formula  space group  system  theory  atomic volume [Å³ per atom]
ZrV₂N  P4/nmm, tetragonal  -  HSE06 hybrid DFT  13
RbB₃S₅  P1, triclinic  -  HSE06 hybrid DFT  23
CoAg2Cu  P4/mmm  -  SevenNet-0 (machine-learned potential)  15
P2-NaCoO2  P63/mmc  -  mBEEF  9
KBiSn2O6  R3  -  LAK  14
Cu₃AlTe₄  I-42m, tetragonal  -  DFT (PBEsol)  26
ordered Cd₀.₁₂₅Hg₀.₈₇₅Te  C2/m, monoclinic  P = 0.5 GPa  PET-MAD-S 1.6 (machine-learned potential)  30
Hf₃Zr₂WN₆  P3m1, trigonal  -  PET-OMAD-S (machine-learned potential)  11